Calculated properties

calcium pyrotantalate [#227] | HSE06 hybrid DFT | formation energy per atom -3.14 eV per atom
PbNb$_{6}$S$_{8}$ [#147] | GGA-PBEsol | formation energy per atom -1.14 eV per atom
SnSbSeSF [#12] | HSE06+D3 | formation energy per atom -0.91 eV per atom
Pd$_{3}$CuZn$_{2}$ [#123] | r2SCAN meta-GGA | formation energy per atom -0.47 eV per atom
Li$_{2}$CdZnIn$_{2}$As$_{2}$P$_{2}$ [#42] | r2SCAN meta-GGA | formation energy per atom -0.46 eV per atom
Ag$_{3}$Ge$_{5}$P$_{6}$ [#217] | r2SCAN+rVV10 | formation energy per atom -0.05 eV per atom
Ac$_{3}$C$_{4}$ [#65] | r2SCAN meta-GGA | formation energy per atom 0.00 eV per atom
Hg$_{4}$ZnAs$_{2}$Br$_{4}$ [#82] | r2SCAN+rVV10 | formation energy per atom -0.46 eV per atom
BaCuBSe$_{3}$ [#4] | HSEsol | formation energy per atom -0.93 eV per atom
FeCoNi$_{6}$ [#225] | r2SCAN meta-GGA | formation energy per atom -0.06 eV per atom
Tl2Pb2ZrTe5 [P41] | r2SCAN+rVV10 | formation energy per atom -0.61 eV per atom
Ca3Al2Si2Te2 [R-3m] | HSE06 hybrid DFT | formation energy per atom -0.97 eV per atom
K2SnNb3O9 [P3m1] | GGA-PBEsol | formation energy per atom -2.43 eV per atom
NaTlZn3O4 [P21/c] | r2SCAN meta-GGA | formation energy per atom -1.36 eV per atom
Hg2SnSiP4 [I-4] | r2SCANh | formation energy per atom -0.08 eV per atom
W2RhPt3 [Pmn21] | r2SCAN meta-GGA | formation energy per atom -0.27 eV per atom
MgCoIn$_{2}$ [#136] | GGA-PBEsol | formation energy per atom -0.12 eV per atom
AgScS$_{2}$ [#166] | HSE06 hybrid DFT | formation energy per atom -1.38 eV per atom
ZnAlAsSe [#160] | r2SCAN meta-GGA | formation energy per atom -0.74 eV per atom
Sc3N2S [P63/mmc] | r2SCAN meta-GGA | formation energy per atom -2.14 eV per atom
SnGeS2 [P21/m] | r2SCAN+rVV10 | formation energy per atom -0.39 eV per atom
HfMoTc$_{2}$ [#225] | r2SCAN meta-GGA | formation energy per atom -0.32 eV per atom
Cd$_{3}$InSe$_{4}$ [#121] | r2SCAN meta-GGA | formation energy per atom -0.64 eV per atom
CaIn2Se2 [R-3m] | r2SCAN+rVV10 | formation energy per atom -1.12 eV per atom